Simulation summary

crystal	space group	case	functional	result
Li4Zn3S5	R3m	P on S's site	r2SCAN meta-GGA	room-temperature linewidth of the acceptor emission band 0.48 eV
LiAl2AsS2	I-4m2, #119	substitutional P impurity at the S site	the study of a defect (r2SCAN+rVV10, along one configuration coordinate)	room-temperature linewidth of the acceptor emission band 0.40 eV; Huang-Rhys factor of the defect 11.0
CdBe3Se4	Pmn2_1, #31	substitutional As impurity at the Se site	the study of a defect (r2SCAN+rVV10, along one configuration coordinate)	room-temperature linewidth of the acceptor emission band 0.35 eV; Huang-Rhys factor of the defect 7.2
Se2S7	C2, #5	substitutional As impurity at the Se site	the study of a defect (r2SCAN+rVV10, along one configuration coordinate)	room-temperature linewidth of the acceptor emission band 0.27 eV; Huang-Rhys factor of the defect 10.0
CsZnScSeS2	Cmc2_1, #36	substitutional P impurity at the S site	the study of a defect (r2SCAN, along one configuration coordinate)	room-temperature linewidth of the acceptor emission band 0.43 eV; Huang-Rhys factor of the defect 22.6
AgPN2	I-42d, #122	substitutional Pd impurity at the Ag site	the study of a defect (r2SCAN, along one configuration coordinate)	room-temperature linewidth of the acceptor emission band 0.45 eV; Huang-Rhys factor of the defect 6.5
Rb2Cu2TeS	Pmmn, #59	substitutional Ni impurity at the Cu site	the study of a defect (r2SCAN, along one configuration coordinate)	room-temperature linewidth of the acceptor emission band 0.31 eV; Huang-Rhys factor of the defect 23.2
C4H	P-3m1, #164	substitutional B impurity at the C site	the study of a defect (r2SCAN+rVV10, along one configuration coordinate)	room-temperature linewidth of the acceptor emission band 0.36 eV; Huang-Rhys factor of the defect 0.90